Computed values

| compound | space group | case | method | computed HOMO-LUMO gap [eV] |
|---|---|---|---|---|
| ordered Cs0.5Na2.5Bi | P3m1 | neutral sodium vacancy defect (VNa) (next to 4 Bi, 1 Cs and 6 Na), 32 atoms/cell | PBEsol+D3 | 0.000 |